Computed values

isolated Cs atom on defective free-standing ML 1T-HfSe₂ (one V_Se, upper Se sublayer), adatom arriving from the upper side, at its relaxed position by r2SCAN+rVV10 => Bader charge on the Cs atom 0.87 e, Cs magnetic moment (Hirshfeld) 0.01 Bohr magnetons, total magnetic moment 1 Bohr magnetons, shortest cesium–selenium distance 3.98 Å, shortest cesium–hafnium distance 4.31 Å